Calculated properties

Task: estimate the LAK on r2SCAN geometries result for an O atom (bonded to 1 In, 1 Ga and 1 Zn; 2.69 Å from the defect) at an O vacancy (charge +2; the missing O was bonded to 1 In, 1 Ga and 1 Zn; nearest metals Ga at 1.8 Å, Zn at 2.1 Å, In at 2.4 Å, Zn at 3.3 Å and In at 3.4 Å) in a-InGaZnO (In:Ga:Zn = 5:1:3) (remark: such values missed their lab check; a learned potential made the glass; the sign means little, as η is near 1).
Answer: oxygen-17 quadrupolar coupling C_Q -2.56 MHz

Q: What does LAK on r2SCAN geometries give for an O atom (bonded to 3 In and 1 Ga; 2.88 Å from the defect) at interstitial H (charge -1; as H on metal; nearest metals Zn at 1.6 Å, In at 1.9 Å, Ga at 2.8 Å, In at 2.9 Å and Ga at 3.0 Å) in amorphous In-Ga-Zn oxide (In:Ga:Zn = 4:1:1) (remark: such values missed their lab check; a learned potential made the glass; usually not the lowest form at this charge; includes a lasting rearrangement of the glass)?
A: The oxygen-17 quadrupolar coupling C_Q is 3.37 MHz.

Q: What does HSE06 on r2SCAN geometries give for an O atom (bonded to 3 In and 1 Ga; to 2 In and 1 Ga without the defect; 3.19 Å from the defect) at an O vacancy with one H 2.6 Å away (charge -1; as H on metal; the missing O was bonded to 3 In; the metals nearest to the vacant site are In at 1.9 Å, In at 2.2 Å, In at 2.3 Å, In at 2.9 Å and Zn at 3.2 Å) in a-InGaZnO (In:Ga:Zn = 10:1:1) (remark: such values missed their lab check; a learned potential made the glass; it may ionize in a larger cell; metals trap two of the electrons, and in HSE06 such forms are almost never as stable as charge +1)?
A: The oxygen-17 quadrupolar coupling C_Q is -4.70 MHz.

Task: estimate the HSE06 on r2SCAN geometries result for an O atom (bonded to 3 Ga at 1.89 to 1.92 Å) (the higher in coupling of 2 such) in amorphous Ga-Zn-O with Ga:Zn = 5:1 (defect-free, quenched sample 5) (remark: such values missed their lab check; a learned potential made the glass).
Answer: oxygen-17 quadrupolar coupling C_Q 6.41 MHz

Task: estimate the HSE06 on r2SCAN geometries result for an O atom (bonded to 1 In and 3 Zn; 3.81 Å from the defect) at an O vacancy (charge +2; the missing O was bonded to 1 In, 1 Ga and 2 Zn; nearest metals Zn at 1.9 Å, Zn at 2.2 Å, Ga at 2.4 Å, In at 2.6 Å and Zn at 3.1 Å) in a-InGaZnO (In:Ga:Zn = 5:1:6) (remark: such values missed their lab check; a learned potential made the glass).
Answer: oxygen-17 quadrupolar coupling C_Q 1.68 MHz

Task: estimate the LAK on r2SCAN geometries result for an O atom (bonded to 3 In; to 3 In and 1 Zn without the defect; 1.87 Å from the defect) at an O vacancy (charge +2; the missing O was bonded to 3 In; nearest metals In at 2.1 Å, In at 2.5 Å, In at 2.8 Å, Zn at 3.0 Å and Zn at 3.3 Å) in amorphous In-Zn-O with In:Zn = 2:1 (remark: such values missed their lab check; a learned potential made the glass; includes a lasting rearrangement of the glass; the sign means little, as η is near 1).
Answer: oxygen-17 quadrupolar coupling C_Q -3.11 MHz

Task: estimate the LAK on r2SCAN geometries result for an O atom (bonded to 2 In and 1 Ga; to 3 In and 1 Ga without the defect; 3.02 Å from the defect) at an O vacancy holding one H (charge +1; as H on metal; the missing O was bonded to 4 In; nearest metals In at 1.9 Å, In at 2.3 Å, In at 2.6 Å, In at 2.8 Å and In at 3.3 Å) in amorphous In-Ga-O with In:Ga = 3:1 (remark: such values missed their lab check; a learned potential made the glass).
Answer: oxygen-17 quadrupolar coupling C_Q -4.02 MHz

Q: What does HSE06 on r2SCAN geometries give for an O atom (bonded to 2 Ga and 1 Zn; 2.73 Å from the defect) at interstitial H (charge +1; as a hydroxyl; nearest metals Ga at 2.3 Å, Zn at 2.5 Å, Zn at 2.5 Å, Ga at 2.9 Å and Ga at 3.1 Å) in amorphous Ga-Zn-O with Ga:Zn = 2:1 (remark: such values missed their lab check; a learned potential made the glass)?
A: The oxygen-17 quadrupolar coupling C_Q is 5.26 MHz.

Q: What does r2SCAN meta-GGA give for an O atom (of a hydroxyl; neighbours Zn at 1.98 Å (which has 4 O), Zn at 2.01 Å (5 O), Zn at 2.14 Å (5 O); H at 0.968 Å; 0.97 Å from the defect) at interstitial H (charge -1; as a hydroxyl; nearest metals Zn at 2.2 Å, Zn at 2.3 Å, Zn at 2.4 Å, Zn at 2.4 Å and Zn at 2.5 Å) in amorphous In-Zn-O with In:Zn = 1:5 (remark: such values missed their lab check; a learned potential made the glass; metals trap two of the electrons, and in HSE06 such forms are almost never as stable as charge +1; includes a lasting rearrangement of the glass)?
A: The oxygen-17 quadrupolar coupling C_Q is -6.11 MHz and the electric field gradient asymmetry parameter is 0.05.

Q: What does HSE06 on r2SCAN geometries give for an O atom (bonded to 3 In and 1 Zn at 1.95 to 2.32 Å) in amorphous In-Zn oxide (In:Zn = 1:3) (defect-free, quenched sample 7) (remark: such values missed their lab check; a learned potential made the glass)?
A: The oxygen-17 quadrupolar coupling C_Q is 2.24 MHz.

Task: estimate the LAK on r2SCAN geometries result for an O atom (bonded to 4 In; 2.38 Å from the defect) at an O vacancy (charge +2; the missing O was bonded to 4 In; nearest metals In at 2.1 Å, In at 2.2 Å, In at 2.4 Å, In at 2.7 Å and In at 3.2 Å) in amorphous In-Ga oxide (In:Ga = 2:1) (remark: such values missed their lab check; a learned potential made the glass).
Answer: oxygen-17 quadrupolar coupling C_Q 1.67 MHz

Task: estimate the r2SCAN meta-GGA result for an O atom (bonded to 3 In at 2.10 to 2.19 Å) in amorphous In-Zn-O with In:Zn = 1:2 (defect-free, quenched sample 6) (remark: such values missed their lab check; a learned potential made the glass).
Answer: oxygen-17 quadrupolar coupling C_Q 3.50 MHz and electric field gradient asymmetry parameter 0.75

Q: What does LAK on r2SCAN geometries give for an O atom (bonded to 1 In and 2 Zn; 3.76 Å from the defect) at an O vacancy holding one H (charge +1; as H on metal; the missing O was bonded to 4 Zn; nearest metals Zn at 2.0 Å, Zn at 2.0 Å, Zn at 2.9 Å, Zn at 2.9 Å and Zn at 3.3 Å) in a-InGaZnO (In:Ga:Zn = 1:3:6) (remark: such values missed their lab check; a learned potential made the glass)?
A: The oxygen-17 quadrupolar coupling C_Q is 4.68 MHz.

Task: estimate the HSE06 on r2SCAN geometries result for an O atom (bonded to 1 In and 2 Ga; 3.53 Å from the defect) at interstitial H (charge -1; as H on metal; nearest metals Ga at 1.7 Å, Ga at 1.9 Å, In at 3.3 Å, Ga at 3.4 Å and Ga at 3.4 Å) in amorphous In-Ga-O with In:Ga = 1:2 (remark: such values missed their lab check; a learned potential made the glass; usually not the lowest form at this charge).
Answer: oxygen-17 quadrupolar coupling C_Q 5.18 MHz

Q: What does r2SCAN meta-GGA give for an O atom (bonded to 3 In; to 4 In without the defect; 3.00 Å from the defect) at an O vacancy with one H 3.9 Å away (charge -1; as H on metal; the missing O was bonded to 2 In and 1 Ga; the metals nearest to the vacant site are In at 1.6 Å, In at 2.0 Å, In at 2.9 Å, In at 3.5 Å and Ga at 3.5 Å) in underdense amorphous InGaZnO₄ of density 5.24 g/cm³ (remark: such values missed their lab check; a learned potential made the glass; metals trap two of the electrons, and in HSE06 such forms are almost never as stable as charge +1)?
A: The oxygen-17 quadrupolar coupling C_Q is 5.57 MHz and the electric field gradient asymmetry parameter is 0.23.

Q: What does r2SCAN meta-GGA give for an O atom (bonded to 4 Zn; 2.83 Å from the defect) at an O vacancy (charge +2; the missing O was bonded to 4 Zn; nearest metals Zn at 2.3 Å, Zn at 2.4 Å, Zn at 2.6 Å, Zn at 3.3 Å and Zn at 3.4 Å) in amorphous Ga-Zn-O with Ga:Zn = 1:5 (remark: such values missed their lab check; a learned potential made the glass; the sign means little, as η is near 1)?
A: The oxygen-17 quadrupolar coupling C_Q is 2.28 MHz and the electric field gradient asymmetry parameter is 0.95.

Q: What does HSE06 on r2SCAN geometries give for an O atom (bonded to 4 In; 2.73 Å from the defect) at an O vacancy with one H 2.5 Å away (charge -1; as H on metal; the missing O was bonded to 3 In; the metals nearest to the vacant site are In at 1.6 Å, In at 1.9 Å, In at 2.2 Å, Ga at 3.2 Å and In at 3.5 Å) in amorphous In-Ga-O with In:Ga = 1:1 (remark: such values missed their lab check; a learned potential made the glass; metals trap two of the electrons, and in HSE06 such forms are almost never as stable as charge +1)?
A: The oxygen-17 quadrupolar coupling C_Q is -2.93 MHz.

Q: What does HSE06 on r2SCAN geometries give for an O atom (bonded to 2 In, 1 Ga and 1 Zn at 1.89 to 2.33 Å) in a-InGaZnO (In:Ga:Zn = 2:3:1) (defect-free, quenched sample 3) (remark: such values missed their lab check; a learned potential made the glass)?
A: The oxygen-17 quadrupolar coupling C_Q is 3.14 MHz.

Task: estimate the HSE06 on r2SCAN geometries result for an O atom (bonded to 2 Ga and 1 Zn at 1.85 to 1.99 Å) in amorphous Ga-Zn-O with Ga:Zn = 1:1 (defect-free, quenched sample 5) (remark: such values missed their lab check; a learned potential made the glass).
Answer: oxygen-17 quadrupolar coupling C_Q 5.23 MHz

Q: What does LAK on r2SCAN geometries give for an O atom (bonded to 3 Ga; 2.86 Å from the defect) at interstitial H (charge -1; as H on metal; nearest metals Ga at 1.5 Å, Ga at 2.5 Å, Ga at 2.8 Å, Ga at 3.0 Å and Ga at 3.2 Å) in amorphous Ga2O3 (remark: such values missed their lab check; a learned potential made the glass; usually not the lowest form at this charge; includes a lasting rearrangement of the glass)?
A: The oxygen-17 quadrupolar coupling C_Q is 6.30 MHz.

Q: What does LAK on r2SCAN geometries give for an O atom (bonded to 3 Ga; to 1 In and 3 Ga without the defect; 2.95 Å from the defect) at an O vacancy (charge +2; the missing O was bonded to 2 Ga and 1 Zn; nearest metals Ga at 2.3 Å, Zn at 2.4 Å, Ga at 2.6 Å, Ga at 3.5 Å and Ga at 3.6 Å) in a-InGaZnO (In:Ga:Zn = 1:4:1) (remark: such values missed their lab check; a learned potential made the glass)?
A: The oxygen-17 quadrupolar coupling C_Q is 4.42 MHz.

Task: estimate the HSE06 on r2SCAN geometries result for an O atom (bonded to 1 In and 2 Ga; 3.88 Å from the defect) at interstitial H (charge -1; as H on metal; nearest metals Zn at 1.6 Å, Zn at 1.8 Å, Zn at 2.9 Å, In at 3.3 Å and Ga at 3.5 Å) in a-InGaZnO (In:Ga:Zn = 1:2:1) (remark: such values missed their lab check; a learned potential made the glass; usually not the lowest form at this charge; includes a lasting rearrangement of the glass).
Answer: oxygen-17 quadrupolar coupling C_Q 5.11 MHz

Task: estimate the HSE06 on r2SCAN geometries result for an O atom (bonded to 4 In; 3.11 Å from the defect) at an O vacancy (charge 0; the missing O was bonded to 4 In; nearest metals In at 1.9 Å, In at 2.1 Å, In at 2.3 Å, In at 2.8 Å and In at 3.9 Å) in amorphous In2O3 (remark: such values missed their lab check; a learned potential made the glass; the structure isn't a minimum in HSE06; it may ionize in a larger cell).
Answer: oxygen-17 quadrupolar coupling C_Q 3.51 MHz

Task: estimate the HSE06 on r2SCAN geometries result for an O atom (bonded to 2 In and 1 Ga; 2.62 Å from the defect) at interstitial H (charge -1; as a hydroxyl; nearest metals Ga at 2.3 Å, In at 2.5 Å, Ga at 2.5 Å, In at 2.6 Å and In at 2.9 Å) in a-InGaZnO (In:Ga:Zn = 3:2:1) (remark: such values missed their lab check; a learned potential made the glass; metals trap two of the electrons, and in HSE06 such forms are almost never as stable as charge +1; includes a lasting rearrangement of the glass).
Answer: oxygen-17 quadrupolar coupling C_Q 5.28 MHz

Q: What does HSE06 on r2SCAN geometries give for an O atom (bonded to 3 In; 3.46 Å from the defect) at an O vacancy (charge +2; the missing O was bonded to 3 In; nearest metals In at 2.3 Å, In at 2.5 Å, In at 3.0 Å, In at 3.6 Å and In at 3.7 Å) in amorphous In-Zn oxide (In:Zn = 5:1) (remark: such values missed their lab check; a learned potential made the glass; includes a lasting rearrangement of the glass)?
A: The oxygen-17 quadrupolar coupling C_Q is -4.22 MHz.

Task: estimate the HSE06 on r2SCAN geometries result for an O atom (bonded to 1 In, 1 Ga and 2 Zn; 3.23 Å from the defect) at interstitial H (charge +1; as a hydroxyl; nearest metals Zn at 2.4 Å, Zn at 2.6 Å, Zn at 2.8 Å, Ga at 2.9 Å and In at 3.0 Å) in a-InGaZnO (In:Ga:Zn = 1:1:2) (remark: such values missed their lab check; a learned potential made the glass; includes a lasting rearrangement of the glass).
Answer: oxygen-17 quadrupolar coupling C_Q 4.29 MHz

Task: estimate the r2SCAN meta-GGA result for an O atom (bonded to 2 Ga and 1 Zn; 2.06 Å from the defect) at an O vacancy holding two H (charge +2; as one H on metal and a hydroxyl; the missing O was bonded to 1 Ga and 3 Zn; nearest metals Zn at 1.8 Å, Zn at 1.9 Å, Ga at 2.2 Å, Zn at 2.9 Å and Ga at 3.3 Å) in a-InGaZnO (In:Ga:Zn = 1:3:2) (remark: such values missed their lab check; a learned potential made the glass).
Answer: oxygen-17 quadrupolar coupling C_Q 4.71 MHz and electric field gradient asymmetry parameter 0.44

Task: estimate the HSE06 on r2SCAN geometries result for an O atom (bonded to 2 In and 1 Ga at 1.94 to 2.09 Å) in a-InGaZnO (In:Ga:Zn = 3:1:1) (defect-free, quenched sample 8) (remark: such values missed their lab check; a learned potential made the glass).
Answer: oxygen-17 quadrupolar coupling C_Q 4.02 MHz

Q: What does LAK on r2SCAN geometries give for an O atom (bonded to 1 In and 2 Ga; 2.98 Å from the defect) at interstitial H (charge -1; as H on metal; nearest metals Ga at 1.5 Å, Ga at 2.6 Å, Ga at 2.7 Å, In at 2.8 Å and Ga at 3.1 Å) in amorphous In-Ga oxide (In:Ga = 1:5) (remark: such values missed their lab check; a learned potential made the glass; usually not the lowest form at this charge; includes a lasting rearrangement of the glass; the sign means little, as η is near 1)?
A: The oxygen-17 quadrupolar coupling C_Q is -2.66 MHz.

Task: estimate the r2SCAN meta-GGA result for an O atom (of a hydroxyl; neighbours Ga at 1.92 Å (which has 4 O), Zn at 2.01 Å (4 O), Zn at 2.28 Å (5 O); H at 1.025 Å; 1.02 Å from the defect) at interstitial H (charge +1; as a hydroxyl; nearest metals Ga at 2.2 Å, Ga at 2.4 Å, Zn at 2.5 Å, Zn at 2.7 Å and Zn at 2.9 Å) in amorphous Ga-Zn-O with Ga:Zn = 1:2 (remark: such values missed their lab check; a learned potential made the glass).
Answer: oxygen-17 quadrupolar coupling C_Q 4.47 MHz and electric field gradient asymmetry parameter 0.60

Task: estimate the HSE06 on r2SCAN geometries result for an O atom (bonded to 3 In; 3.07 Å from the defect) at an O vacancy holding one H (charge -1; as H on metal; the missing O was bonded to 1 In and 2 Zn; nearest metals Zn at 1.8 Å, In at 2.4 Å, Zn at 2.4 Å, In at 3.4 Å and Zn at 3.7 Å) in amorphous In-Zn oxide (In:Zn = 1:1) (remark: such values missed their lab check; a learned potential made the glass; it may ionize in a larger cell; metals trap two of the electrons, and in HSE06 such forms are almost never as stable as charge +1).
Answer: oxygen-17 quadrupolar coupling C_Q 6.09 MHz

Task: estimate the LAK on r2SCAN geometries result for an O atom (bonded to 1 In, 1 Ga and 2 Zn; 3.38 Å from the defect) at interstitial H (charge -1; as a hydroxyl; nearest metals In at 2.7 Å, Zn at 2.7 Å, Zn at 2.7 Å, Ga at 2.9 Å and Zn at 3.0 Å) in amorphous In-Ga-Zn oxide (In:Ga:Zn = 2:1:2) (remark: such values missed their lab check; a learned potential made the glass; metals trap two of the electrons, and in HSE06 such forms are almost never as stable as charge +1; includes a lasting rearrangement of the glass).
Answer: oxygen-17 quadrupolar coupling C_Q -3.60 MHz